Computed values

| crystal | system | method | remark | result |
|---|---|---|---|---|
| BSG oxide with a 4:15 B-to-Si atomic ratio (simulation cell Si30B8O72) | reaction B-O + HCl → B-Cl + H-O of one molecule with one B-O bond, at one 1.36 Å bond picked for a low transition state, with the attacked B bonded to 3 O, and the leaving O to 1 B and 1 Si at an angle of 138° to the bond | PBE0-D3(BJ) on r²SCAN+rVV10 geometries | not checked against measurements; the glass is a bond-switching model | energy of the pre-reaction complex relative to the gas-phase molecule and the bare glass -0.42 eV |
| hydroxyl-terminated monoclinic HfO2 (-111) (terminal OH: 2.3 nm⁻², bridging OH: 2.3 nm⁻², H2O: 2.3 nm⁻²) | adsorbed product of the step O-H* + Ti(OiPr)4 → O-Ti(OiPr)3* + iPrOH, coverage 0.76 per nm² | r²SCAN on r²SCAN+rVV10 geometries | the product may have lower forms | change in the vacuum energy level from the adsorbate-free to the adsorbate-covered surface -0.28 eV |